Bi2Te3 (Pnma) by TM (remark: doubtful: it includes the strain energy of another functional's geometry) -> formation enthalpy -0.22 eV per atom; vs measured: Bi2Te3 (R-3m): formation enthalpy = -77.4 kJ/mol (298 K)
Ga2SiS (I-42d, no. 122) by r2SCAN+D3(BJ)-ATM -> formation enthalpy -0.36 eV per atom
Ni2Si (P4/nmm, no. 129) by HSE06 (remark: doubtful: it includes the strain energy of another functional's geometry) -> formation enthalpy -0.52 eV per atom; vs measured: Ni2Si (orthorhombic, Pnma): formation enthalpy = -34.1 kcal/mol (298 K)
WNbSe4 (Pmma, no. 51) by r2SCAN+D3(BJ) -> formation enthalpy -0.79 eV per atom
ScI3 (R-3, no. 148), free-standing 2D crystal, 1 layer by rVV10 -> formation enthalpy -1.54 eV per atom
GaAl3Mn16Ti4 (P-43m, no. 215) by vdW-DF2 (remark: doubtful: it includes the strain energy of another functional's geometry) -> formation enthalpy -0.18 eV per atom
ZrHf5C2P2 (Amm2, no. 38) by HSE06 (remark: doubtful: it includes the strain energy of another functional's geometry) -> formation enthalpy -1.15 eV per atom
Cs4BeAsP (R3m) by r2SCAN -> formation enthalpy -0.54 eV per atom
Ti3Ga2O (P4132) by MACE-MPA-0 (machine-learned potential) -> formation enthalpy -1.20 eV per atom
Sn6CuCo3 (P3m1, no. 156) by r2SCAN -> formation enthalpy 0.07 eV per atom
YLF (YLiF4) by LDA (remark: doubtful: it includes the strain energy of another functional's geometry) -> formation enthalpy -4.01 eV per atom
CdMgS2 (Cm, no. 8) by PBEsol -> formation enthalpy -1.02 eV per atom